DFT results

Calculations on one P atom captured by the Ni monovacancy in cubic nickel monoaluminide in No. 221 with RPBE on rescaled r²SCAN geometries (remark: not checked against measurements) yield a common logarithm of the vacancy content per matrix atom that puts half of the P in P–vacancy complexes at 100 °C of -36.6, a common logarithm of the vacancy content per matrix atom that puts half of the P in P–vacancy complexes at 400 °C of -20.1 and a common logarithm of the vacancy content per matrix atom that puts half of the P in P–vacancy complexes at 800 °C of -12.5.